r²SCAN+rVV10 run on a free-standing (112) film of 8 cation layers cut from tetragonal (P42/nmc) HfO2, indexed on a 3.6 × 3.6 × 5.2 Å cell, with 3 HCl taken up on each face per 36 Å² cell (remark: not checked against measurements; it may have no barrier to the lower form; sensitive to the arrangement of H; only metastable) finished: absolute vacuum-level difference between the two surfaces = 0.16 eV
r²SCAN+rVV10 run on a free-standing (110) film of 10 cation layers cut from rock salt (Fm-3m) AlN, 2×2 cell, with 2 HF taken up on each face per 46 Å² cell (remark: not checked against measurements; sensitive to the arrangement of H) finished: absolute vacuum-level difference between the two surfaces = 0.00 eV, ionization energy shift with respect to the bare film (referenced to the bulk band edge, average of both faces) = -0.25 eV
r²SCAN on r²SCAN+rVV10 geometries run on slab model of the orthorhombic Pbcn Hf0.5Zr0.5O2 (100) surface (free-standing, 6 cation layers), hkl relative to a 4.9 Å × 5.7 Å × 5.2 Å cell, alternating Hf and Zr cation planes, each surface covered with 1 HF per 30 Å² cell (remark: not checked against measurements; sensitive to the arrangement of H) finished: absolute vacuum-level difference between the two surfaces = 0.01 eV
r²SCAN+rVV10 run on unsupported ultrathin film of rutile-phase GeO2 (P42/mnm) consisting of 6 cation planes parallel to (101), 2×1 slab, coverage of 2 NH3 per 46 Å² on each face (remark: not checked against measurements; sensitive to the arrangement of H) finished: absolute vacuum-level difference between the two surfaces = 0.00 eV, ionization energy shift with respect to the bare film (referenced to the bulk band edge, average of both faces) = -1.93 eV
PBEsol on r²SCAN+rVV10 geometries run on substrate-free ZrO2 film 8 cation layers thick, cut parallel to the (101) plane of the monoclinic P21/c crystal, 2 H2O adsorbed on each surface per 42 Å² cell (remark: not checked against measurements; sensitive to the arrangement of H) finished: absolute vacuum-level difference between the two surfaces = 0.00 eV